{"formula": "Ga2Al2As2O9", "sg": "Pbam", "case": "Ge replacing As", "xc": "HSE06", "(0/+) thermodynamic transition level above the valence band edge [eV]": 1.20, "donor ionization energy (0/+) [eV]": 3.79, "acceptor ionization energy (-/0) [eV]": 2.13, "(-/0) thermodynamic transition level below the conduction band edge [eV]": 2.86}